{"compound": "low-density a-InGaZnO4 (ρ = 4.75 g/cm³)", "system": "O atom (bonded to 2 In and 2 Zn at 1.91 to 2.18 Å), defect-free, quenched sample 7", "method": "r2SCAN with semicore states", "remark": "such values missed their lab check; a learned potential made the glass", "¹⁷O quadrupolar coupling constant C_Q [MHz]": -3.56}